Simulation summary

Crystal; Case; Theory; Remark; Result
amorphous indium zinc oxide with an atomic In:Zn ratio of 1:1; "In atom (bonded to 6 O; 2.72 Å from the defect) at interstitial H (charge -1; as a hydroxyl; nearest metals In at 2.5 Å, In at 2.5 Å, In at 2.7 Å, Zn at 2.8 Å and In at 2.9 Å)"; r²SCAN; "such values missed their lab check, which had only other elements; a learned potential made the glass; it may ionize in a larger cell; metals trap two of the electrons, and in HSE06 such forms are almost never as stable as charge +1"; "¹¹⁵In NMR quadrupolar coupling parameter C_Q 193 MHz; EFG asymmetry parameter η 0.48"
a-InGaZnO₄ (6.9 OH/nm²); "surface In atom (bonded to 4 O, and to O of the adsorbate; 0.7 Å below the adsorbate-free surface's top heavy atom) beside the adsorbed product of the step O-In(acac)2* + H2O → O-In(OH)(acac)* + Hacac (earlier: In(acac)3 binds at O-H and loses acac as Hacac), surface concentration Γ = 0.86 nm⁻²"; r2SCAN on r2SCAN+rVV10 geometries; "one small patch, and a learned potential made the glass; the surface is metastable, as it has a lower form; the product may have lower forms"; "atoms-in-molecules (AIM) charge on In in the ground state 1.93 e; Bader charge on In in the core-hole state, including the charge of the hole 2.39 e"
MoS₂ (2H polytype, P63/mmc) containing 7.7×10²⁰ C atoms per cm³ on 2.08% of its S lattice sites; bulk layered structure, periodically repeated neutral impurities, r2SCAN+rVV10 lattice of the pure host, spin-orbit coupling not included; LAK on r2SCAN+rVV10 geometries; not checked against measurements; "conduction-band shift ΔEc relative to the undoped crystal, aligned at the host cores 0.064 eV; unfolded spectral weight of the conduction band minimum 90 %; percentage contribution of carbon to the conduction band minimum (CBM) 0.4 %"
amorphous In-Ga-Zn-O (In:Ga:Zn = 1:4:1); "O atom (bonded to 2 Ga and 1 Zn; 3.07 Å from the defect) at an O vacancy (charge +2; the missing O was bonded to 1 In, 2 Ga and 1 Zn; nearest metals In at 2.4 Å, Ga at 2.5 Å, Zn at 2.7 Å, Ga at 2.8 Å and Zn at 3.2 Å)"; HSE06 on r2SCAN geometries; "such values missed their lab check; a learned potential made the glass; includes a lasting rearrangement of the glass"; ¹⁷O QCC (C_Q) 4.87 MHz